GaCdAgTe$_3$ (Cm, No. 8) was studied in r2SCAN+rVV10, where its elastic constant (C46) equals -5.1 GPa. Within r²SCAN, Ca$_5$TiSn$_4$B$_{10}$O$_{30}$ (P$\bar{1}$, No. 2) is found to have an elastic constant (C24) of 30.5 GPa, an elastic constant (C25) of -8.3 GPa, an elastic constant (C26) of -7.5 GPa, an elastic constant (C34) of 38.2 GPa, an elastic constant (C35) of 14.3 GPa and an elastic constant (C36) of -4.3 GPa.